compound  system  functional  remark  3-site average of the K-shell photoabsorption threshold E$_{th}$ of O in a coordination environment of 2 In, 1 Ga and 1 Zn (0.25 Mb crossing, 1 eV smearing, calibrated to the experimental ZnO peak position) [eV]  4-site average of the K-shell photoabsorption threshold E$_{th}$ of O in a coordination environment of 1 In, 1 Ga and 1 Zn (0.25 Mb crossing, 1 eV smearing, calibrated to the experimental ZnO peak position) [eV]  4-site average of the K-shell photoabsorption threshold E$_{th}$ of O in a coordination environment of 1 In, 1 Ga and 2 Zn (0.25 Mb crossing, 1 eV smearing, calibrated to the experimental ZnO peak position) [eV]  center of gravity of the O K-edge absorption from 528 to 548 eV (mean of 33 sites, 1 eV broadening, energy scale calibrated to the measured ZnO peak) [eV]  centre of gravity of the oxygen K-edge X-ray absorption from 528 to 548 eV, with 1 eV broadening and the energy scale set by the measured ZnO peak, smallest of 33 site values [eV]  normalized first moment of the O K-edge XAS over 528–548 eV (1 eV broadening, energy axis aligned to the experimental ZnO peak, highest of 33 sites) [eV]
amorphous InGaZnO4 of low density (5.53 g/cm³)  O atom (of those within 4 Å) whose 1s level changes most at an O vacancy (charge +2)  LAK with a full core hole on r2SCAN geometries  such values missed their lab check; a learned potential made the glass; some sites include a lasting rearrangement of the glass  531.33  531.61  531.86  538.32  537.78  539.09